crystal; case; theory; remark; result
bare monoclinic HfO2(001); C atom (bonded to 2 H and C, and to Hf of the surface) of intact adsorbed C2H4, coverage 0.95 per nm²; r²SCAN+rVV10; "the surface is metastable, as it has a lower form; a bond of the surface opens"; "d(C–H) 1.10 angstrom; C-C bond distance 1.52 angstrom; bond length between adsorbate C and surface Hf 2.28 angstrom; vertical position with respect to the top non-H surface atom prior to adsorption 0.8 angstrom"
bare Ru(0001); C atom (bonded to H, 2 C and Pt) of intact adsorbed Pt(MeCp)Me3, coverage 0.99 per nm²; r²SCAN+rVV10; "partly dissociated, with a bond stretched by over 18%; at best metastable, as a reacted form is lower"; "d(C–H) 1.09 angstrom; shortest C–C bond length 1.47 angstrom; maximum bond distance r_max(C–C) 1.50 angstrom; d(C–Pt) 2.21 angstrom; vertical position with respect to the top non-H surface atom prior to adsorption 2.9 angstrom"
F-terminated amorphous SiO2 (4.1 F nm⁻²); "C atom (bonded to 3 H and C; one of 6 alike) of intact adsorbed Mo(NtBu)2(NMe2)2, surface coverage 0.69 nm⁻²"; r²SCAN+rVV10; "one small patch, and a learned potential made the glass; the surface is metastable, as it has a lower form"; "d(C–H) 1.09 angstrom; C-C bond distance 1.53 angstrom; vertical position with respect to the top non-H surface atom prior to adsorption 2.5 angstrom"
bare Si(100), with buckled dimers (p(2×2)); "C atom (in C4H10N; bonded to 3 H and C; one of 2 alike) of reacted SiH2(NEt2)2 (split into C4H12NSi (on Si) and C4H10N (on Si)), coverage 0.42 per nm²"; r²SCAN+rVV10; other products may be lower; "d(C–H) 1.09 angstrom; C-C bond distance 1.52 angstrom; vertical position with respect to the top non-H surface atom prior to adsorption 2.8 angstrom"
F-terminated amorphous Al2O3 (7.2 F nm⁻²); "C atom (bonded to 3 H and Si; C-Si 1.87 Å) of intact adsorbed SiMe2(NMe2)2, surface coverage 0.90 nm⁻²"; r²SCAN+rVV10; "one small patch, and a learned potential made the glass; the surface is metastable, as it has a lower form"; "d(C–H) 1.09 angstrom; vertical position with respect to the top non-H surface atom prior to adsorption 3.2 angstrom"
clean m-ZrO2(-111); "C atom (in CH3Cl2Si; bonded to 3 H and Si) of reacted SiMeCl3 (split into CH3Cl2Si (on O and Zr) and Cl (on Zr)), surface coverage 0.75 nm⁻²"; r²SCAN+rVV10; other products may be lower; "d(C–H) 1.09 angstrom; d(C–Si) 1.83 angstrom; vertical position with respect to the top non-H surface atom prior to adsorption 3.0 angstrom"